[GGA-PBEsol] CoPt (Pmma), (001) facet, 4.6 Å thick film: surface energy σ = 2.05 J/m²